formula, symmetry, system, theory, remark, defect formation enthalpy with the Fermi energy at midgap [eV]
stannite CuZn2GaSe4, I-42m, "antisite copper on the zinc sublattice, in the growth that favours it most", r²SCAN with HSE06 band edges, further charges may be stable, -0.01
magnesium metaphosphate, C2/c, "magnesium monovacancy, site 4c at 0.25 0.25 0, in the growth that favours it most", r²SCAN with HSE06 band edges, further charges may be stable, 0.50
CuPt-ordered GaAlAs2, -, "europium-on-gallium substitution, in the growth that favours it most", r²SCAN with HSE06 band edges, further charges may be stable, 2.52
double perovskite Ba2YSbO6, -, "potassium-on-barium substitution, in the growth that favours it most", r²SCAN with HSE06 band edges, further charges may be stable, -1.07